Relaxed structures from a DFT study of CoCp(CO)2 adsorbed on 4H-SiC(0001), with one OH on each top Si atom

They can include metastable forms and reference structures, such as a clean host or a free molecule. Learned potentials proposed many of the starting structures, and made any amorphous part.

A slab (C55CoH29O14Si48), relaxed in r2SCAN+rVV10 with the first 36 atoms held:
147
Lattice="10.6518 0 0 -5.3259 9.2248 0 0 0 32" pbc="T T F"
H 0 0 5
H 5.326 0 5
H 2.663 1.538 5
H 7.989 1.538 5
H 0 3.075 5
H 5.326 3.075 5
H -2.663 4.613 5
H 2.663 4.613 5
H 0 6.15 5
H 5.326 6.15 5
H -2.663 7.688 5
H 2.663 7.688 5
C 0 0 6.098
C 5.326 0 6.098
C 2.663 1.537 6.098
C 7.989 1.537 6.098
C 0 3.075 6.098
C 5.326 3.075 6.098
C -2.663 4.612 6.098
C 2.663 4.612 6.098
C 0 6.15 6.098
C 5.326 6.15 6.098
C -2.663 7.687 6.098
C 2.663 7.687 6.098
Si 3.551 0 6.729
Si 8.877 0 6.729
Si 0.888 1.537 6.729
Si 6.213 1.537 6.729
Si -1.775 3.075 6.729
Si 3.551 3.075 6.729
Si 0.888 4.612 6.729
Si 6.213 4.612 6.729
Si -1.775 6.15 6.729
Si 3.551 6.15 6.729
Si -4.438 7.687 6.729
Si 0.888 7.687 6.729
C 3.551 0.001 8.617
C 8.877 0.001 8.617
C 0.888 1.536 8.617
C 6.214 1.536 8.617
C -1.775 3.076 8.617
C 3.551 3.076 8.617
C 0.888 4.611 8.617
C 6.214 4.611 8.617
C -1.775 6.151 8.617
C 3.551 6.151 8.617
C -4.438 7.686 8.617
C 0.888 7.686 8.617
Si 2.663 1.539 9.246
Si 7.99 1.54 9.246
Si 0 3.073 9.247
Si 5.327 3.073 9.246
Si -2.663 4.614 9.246
Si 2.663 4.613 9.246
Si 0 6.148 9.246
Si 5.326 6.149 9.246
Si -2.663 7.689 9.246
Si 2.664 7.689 9.246
Si -5.326 9.223 9.247
Si 0 9.223 9.245
C 2.663 1.542 11.13
C 7.99 1.543 11.129
C 0.001 3.07 11.131
C 5.327 3.07 11.128
C -2.663 4.617 11.13
C 2.664 4.616 11.129
C 0 6.145 11.129
C 5.327 6.146 11.129
C -2.663 7.692 11.129
C 2.664 7.692 11.128
C 0 9.22 11.128
C 5.326 9.22 11.13
Si 1.776 0.006 11.765
Si 7.102 0.007 11.762
Si 4.439 1.531 11.763
Si 9.765 1.53 11.766
Si 1.776 3.082 11.767
Si 7.102 3.081 11.765
Si -0.888 4.606 11.766
Si 4.44 4.606 11.762
Si -3.55 6.156 11.764
Si 1.775 6.156 11.761
Si -0.887 7.681 11.763
Si 4.439 7.681 11.765
C 1.779 6.167 13.65
C 1.781 0.016 13.655
C 7.106 0.019 13.651
C 4.444 1.52 13.654
C 9.771 1.519 13.658
C 1.781 3.092 13.663
C 7.107 3.092 13.658
C -0.882 4.595 13.659
C 4.446 4.595 13.652
C -3.545 6.167 13.656
C -0.882 7.671 13.655
C 4.443 7.67 13.659
Si 2.677 1.554 14.263
Si 8.001 1.556 14.263
Si 0.012 3.055 14.27
Si 5.337 3.054 14.264
Si -2.652 4.633 14.267
Si 2.676 4.637 14.261
Si 0.013 6.131 14.263
Si 5.338 6.13 14.264
Si -2.65 7.706 14.267
Si 2.672 7.708 14.26
Si -5.313 9.203 14.271
Si 0.013 9.204 14.263
O 2.795 1.623 15.913
O 8.11 1.632 15.913
O 0.094 2.968 15.922
O 5.416 2.96 15.917
O -2.561 4.71 15.917
O 2.799 4.729 15.904
O 0.118 6.065 15.909
O 5.44 6.051 15.914
O -2.544 7.771 15.914
O 2.754 7.78 15.907
O -5.177 9.139 15.915
O 0.135 9.14 15.91
H 1.977 1.92 16.34
H 7.31 1.988 16.329
H 4.647 2.493 16.283
H -0.709 2.575 16.304
H 7.299 5.105 16.315
H 2.076 5.202 16.347
H -0.688 5.733 16.332
H 4.626 5.707 16.318
H -3.338 8.14 16.332
H 1.957 8.169 16.303
H -0.625 8.737 16.357
H 4.71 8.776 16.387
H 1.281 3.652 17.972
H 3.958 3.87 18.094
O 4.329 7.946 18.59
O 0.203 7.684 18.654
C 1.864 3.959 18.828
C 3.264 4.071 18.895
C 1.083 6.979 18.89
C 3.555 7.133 18.852
Co 2.394 5.938 19.255
C 1.336 4.389 20.095
C 3.606 4.564 20.204
H 0.288 4.443 20.347
H 4.606 4.776 20.547
C 2.416 4.723 20.958
H 2.34 5.072 21.975

A slab (C55CoH29O14Si48), relaxed in r2SCAN+rVV10 with the first 36 atoms held:
147
Lattice="10.6518 0 0 -5.3259 9.2248 0 0 0 32" pbc="T T F"
H 0 0 5
H 5.326 0 5
H 2.663 1.538 5
H 7.989 1.538 5
H 0 3.075 5
H 5.326 3.075 5
H -2.663 4.613 5
H 2.663 4.613 5
H 0 6.15 5
H 5.326 6.15 5
H -2.663 7.688 5
H 2.663 7.688 5
C 0 0 6.098
C 5.326 0 6.098
C 2.663 1.537 6.098
C 7.989 1.537 6.098
C 0 3.075 6.098
C 5.326 3.075 6.098
C -2.663 4.612 6.098
C 2.663 4.612 6.098
C 0 6.15 6.098
C 5.326 6.15 6.098
C -2.663 7.687 6.098
C 2.663 7.687 6.098
Si 3.551 0 6.729
Si 8.877 0 6.729
Si 0.888 1.537 6.729
Si 6.213 1.537 6.729
Si -1.775 3.075 6.729
Si 3.551 3.075 6.729
Si 0.888 4.612 6.729
Si 6.213 4.612 6.729
Si -1.775 6.15 6.729
Si 3.551 6.15 6.729
Si -4.438 7.687 6.729
Si 0.888 7.687 6.729
C 3.551 0.001 8.617
C 8.877 0.001 8.617
C 0.888 1.536 8.617
C 6.214 1.536 8.617
C -1.775 3.076 8.617
C 3.551 3.076 8.617
C 0.888 4.612 8.617
C 6.214 4.611 8.617
C -1.775 6.151 8.617
C 3.551 6.151 8.617
C -4.437 7.686 8.617
C 0.888 7.686 8.617
Si 2.663 1.539 9.246
Si 7.989 1.539 9.245
Si 0.001 3.073 9.246
Si 5.326 3.073 9.246
Si -2.663 4.614 9.246
Si 2.663 4.614 9.246
Si 0 6.149 9.247
Si 5.327 6.149 9.246
Si -2.662 7.689 9.247
Si 2.664 7.689 9.246
Si -5.326 9.223 9.246
Si 0 9.223 9.247
C 2.664 1.542 11.129
C 7.99 1.542 11.128
C 0.001 3.071 11.129
C 5.327 3.07 11.129
C -2.663 4.616 11.129
C 2.663 4.617 11.129
C 0 6.146 11.132
C 5.327 6.146 11.128
C -2.662 7.692 11.131
C 2.664 7.691 11.129
C 0.001 9.22 11.13
C 5.326 9.22 11.129
Si 1.776 0.007 11.763
Si 7.103 0.006 11.763
Si 4.439 1.531 11.763
Si 9.765 1.531 11.763
Si 1.776 3.081 11.764
Si 7.102 3.081 11.765
Si -0.887 4.606 11.764
Si 4.439 4.607 11.762
Si -3.55 6.155 11.764
Si 1.776 6.157 11.765
Si -0.887 7.681 11.769
Si 4.439 7.681 11.764
C 1.781 0.018 13.653
C 7.109 0.017 13.651
C 4.445 1.521 13.654
C 9.77 1.521 13.653
C 1.782 3.092 13.656
C 7.107 3.091 13.658
C -0.882 4.595 13.654
C 4.444 4.597 13.651
C -3.545 6.165 13.655
C 1.782 6.167 13.658
C -0.882 7.671 13.666
C 4.445 7.67 13.657
Si 2.677 1.556 14.263
Si 8.002 1.557 14.267
Si 0.013 3.054 14.265
Si 5.337 3.058 14.264
Si -2.65 4.631 14.263
Si 2.677 4.631 14.262
Si 0.013 6.128 14.266
Si 5.339 6.129 14.265
Si -2.655 7.707 14.268
Si 2.675 7.709 14.266
Si -5.313 9.207 14.261
Si 0.015 9.209 14.264
O 2.808 1.62 15.908
O 8.136 1.619 15.912
O 0.113 2.984 15.913
O 5.429 3.002 15.91
O -2.54 4.706 15.913
O 2.788 4.704 15.912
O 0.103 6.024 15.916
O 5.431 6.05 15.915
O -2.596 7.784 15.916
O 2.755 7.8 15.918
O -5.203 9.133 15.912
O 0.183 9.156 15.907
H -0.677 2.6 16.325
H 4.623 2.654 16.323
H 1.974 5.027 16.328
H 7.296 5.027 16.329
H -0.669 5.572 16.294
H 4.639 5.654 16.313
H -3.393 8.19 16.293
H 1.984 8.268 16.282
H 4.645 8.783 16.327
H 2.019 1.946 16.367
H 7.355 1.946 16.383
H -0.603 8.936 16.431
H -1.775 6.854 17.951
H 0.89 7.064 18.078
O 6.593 1.848 18.576
C -1.197 7.13 18.82
C 5.805 1.058 18.867
O 2.433 1.657 18.887
C 0.202 7.255 18.886
C 3.322 0.942 19.044
Co -0.684 9.103 19.301
C -1.724 7.525 20.097
C 0.544 7.714 20.209
H -2.772 7.564 20.353
H 1.544 7.923 20.556
C -0.643 7.843 20.968
H -0.72 8.163 21.994
